First-principles data

polar orthorhombic ZrO2 whose cation sites are 3.12% Y and 3.12% Sc, with 1.56% of the O sites vacant to compensate, zero pressure, single Zr30YScO63 SQS realization, lowest switching path found with all atoms free to move independently, 32 f.u. by HSE06 on r²SCAN+rVV10 geometries (remark: not checked against measurements) -> activation barrier for ferroelectric switching 27.9 meV per formula unit
a-In–Ga–Zn–O with cation ratio In:Ga:Zn = 1:4:1, Ga atom (neighbours O at 1.85, 1.86 and 1.88 Å; nearest metal Ga at 2.92 Å; 1.64 Å from the defect) with the most spin in its sphere at an O vacancy (charge +1; the missing O was bonded to 3 Ga; nearest metals Ga at 1.6 Å, Ga at 1.8 Å, Ga at 2.4 Å, Ga at 3.6 Å and Ga at 3.7 Å) by r²SCAN (remark: not checked against measurements; a learned potential made the glass; this method's Ga and In couplings were 30 to 70% too small in two measured radicals; the isotropic part lacks core polarization; this form is never the stable one in HSE06) -> A_iso(⁶⁹Ga) 1343 MHz, gallium-69 principal hyperfine value of least magnitude 1281 MHz, ⁶⁹Ga hyperfine tensor eigenvalue of second-largest magnitude 1287 MHz, principal value of A(⁶⁹Ga) with the largest magnitude 1461 MHz